Computed values

an O vacancy with added H near the interface of orthorhombic Hf0.5Zr0.5O2(100) on amorphous SiO2, 5.7 Å into the amorphous SiO2 from interface 1 / DFT-HSE06 (remark: one site in one model; includes a wider rearrangement of the stack; not checked against measurements) / binding energy (positive if bound) relative to interstitial H 2.8 Å into the amorphous SiO2 (Fermi level at mid-gap of orthorhombic Hf0.5Zr0.5O2) -0.07 eV